{"formula": "CaB4O7", "sg": "Pmn21", "xc": "DFT (r2SCAN)", "largest component of the Pockels tensor [pm/V]": 1.25, "maximum n³r [pm/V]": 6.56, "max. EO figure of merit n³r/εr (εr parallel to the field) [pm/V]": 0.64}
{"formula": "ZrSeS", "sg": "P3m1, trigonal", "xc": "r²SCAN and r²SCAN+rVV10", "largest component of the Pockels tensor [pm/V]": 6.30, "maximum n³r [pm/V]": 183, "max. EO figure of merit n³r/εr (εr parallel to the field) [pm/V]": 6.80}
{"formula": "ZnSiSb₂", "sg": "I4̄2d, tetragonal", "xc": "r²SCAN and r²SCAN+rVV10", "largest component of the Pockels tensor [pm/V]": 4.17, "maximum n³r [pm/V]": 223, "max. EO figure of merit n³r/εr (εr parallel to the field) [pm/V]": 14.9}
{"formula": "AgCd2AlTe4", "sg": "I-42m", "xc": "r²SCAN and r²SCAN+rVV10", "largest component of the Pockels tensor [pm/V]": 5.70, "maximum n³r [pm/V]": 118, "max. EO figure of merit n³r/εr (εr parallel to the field) [pm/V]": 11.6}
{"formula": "MgHgCd₂Se₄", "sg": "I4̄2m, tetragonal", "xc": "r²SCAN and r²SCAN+rVV10", "largest component of the Pockels tensor [pm/V]": 7.24, "maximum n³r [pm/V]": 119, "max. EO figure of merit n³r/εr (εr parallel to the field) [pm/V]": 10.4}
{"formula": "HgCd₂SeS₂", "sg": "Cmc2₁, orthorhombic", "xc": "r²SCAN and r²SCAN+rVV10", "largest component of the Pockels tensor [pm/V]": 8.24, "maximum n³r [pm/V]": 149, "max. EO figure of merit n³r/εr (εr parallel to the field) [pm/V]": 11.2}
{"formula": "La2Ti2O7", "sg": "Cmc21", "xc": "DFT (r2SCAN)", "largest component of the Pockels tensor [pm/V]": 21.6, "maximum n³r [pm/V]": 260, "max. EO figure of merit n³r/εr (εr parallel to the field) [pm/V]": 4.86}
{"formula": "CaMg₂BiP", "sg": "P3m1, trigonal", "xc": "r²SCAN and r²SCAN+rVV10", "largest component of the Pockels tensor [pm/V]": 2.79, "maximum n³r [pm/V]": 76.1, "max. EO figure of merit n³r/εr (εr parallel to the field) [pm/V]": 4.52}
{"formula": "BiGeSbO₆", "sg": "P312, trigonal", "xc": "DFT (r2SCAN)", "largest component of the Pockels tensor [pm/V]": 0.58, "maximum n³r [pm/V]": 5.80, "max. EO figure of merit n³r/εr (εr parallel to the field) [pm/V]": 0.26}
{"formula": "BaAl₂SiS₆", "sg": "P1, triclinic", "xc": "DFT (r2SCAN)", "largest component of the Pockels tensor [pm/V]": 3.70, "maximum n³r [pm/V]": 36.0, "max. EO figure of merit n³r/εr (εr parallel to the field) [pm/V]": 3.48}
{"formula": "Rb2Ca2Si3O9", "sg": "Pc", "xc": "DFT (r2SCAN)", "largest component of the Pockels tensor [pm/V]": 1.59, "maximum n³r [pm/V]": 6.19, "max. EO figure of merit n³r/εr (εr parallel to the field) [pm/V]": 0.86}
{"formula": "Y₂MgS₄", "sg": "Cmc2₁, orthorhombic", "xc": "DFT (r2SCAN)", "largest component of the Pockels tensor [pm/V]": 2.64, "maximum n³r [pm/V]": 40.5, "max. EO figure of merit n³r/εr (εr parallel to the field) [pm/V]": 2.32}
{"formula": "Zn2SeS", "sg": "P-4m2", "xc": "DFT (r2SCAN)", "largest component of the Pockels tensor [pm/V]": 2.41, "maximum n³r [pm/V]": 34.4, "max. EO figure of merit n³r/εr (εr parallel to the field) [pm/V]": 3.81}
{"formula": "Al₅As₂PSe₃", "sg": "Pmm2, orthorhombic", "xc": "DFT (r2SCAN)", "largest component of the Pockels tensor [pm/V]": 1.51, "maximum n³r [pm/V]": 25.3, "max. EO figure of merit n³r/εr (εr parallel to the field) [pm/V]": 2.71}
{"formula": "BaS₃", "sg": "P2₁2₁2, orthorhombic", "xc": "r²SCAN and r²SCAN+rVV10", "largest component of the Pockels tensor [pm/V]": 0.50, "maximum n³r [pm/V]": 7.94, "max. EO figure of merit n³r/εr (εr parallel to the field) [pm/V]": 0.85}
{"formula": "Y₃Au₃Sb₄", "sg": "I4̄3d, cubic", "xc": "DFT (r2SCAN)", "largest component of the Pockels tensor [pm/V]": 1.95, "maximum n³r [pm/V]": 210, "max. EO figure of merit n³r/εr (εr parallel to the field) [pm/V]": 6.82, "refractive index": 4.757}